Simulation summary

formula; space group; system; theory; remark; surface energy [J/m²]
PtTe; R-3m; (0001) surface; r²SCAN+D4; -; 0.28
BP7O10N6 (1-11) surface; P1; -; DFT-r2SCAN; -; 1.20
Ta9C5 (01-11) surface; R-3m; -; DFT-PBEsol; -; 2.79
Ag3Au3In; Ama2; (100) surface; DFT-r2SCAN; -; 0.74
BeSi3B21As3 (1-21) surface; P1; -; r²SCAN+rVV10; may be polar; 2.81
NaMgF3; Pnma; (101) surface; DFT-r2SCAN; -; 0.68
Cs3AsTe4 (230) surface; Pnma; -; DFT-r2SCAN; -; 0.18
MgHfS3 (11-20) surface; R3c; -; DFT-r2SCAN; -; 0.76
TaFe2Ru9Ga2Al4 (011) surface; P-1; -; DFT-r2SCAN; -; 2.77
Mg2CdTe3; Imm2; (001) surface; r²SCAN+rVV10; -; 0.56
Ca2CoMnN2 (001) surface; P4_2/mnm; -; DFT-r2SCAN; -; 1.28
barium hexatitanate (100) surface; P-1; -; DFT-r2SCAN; -; 0.75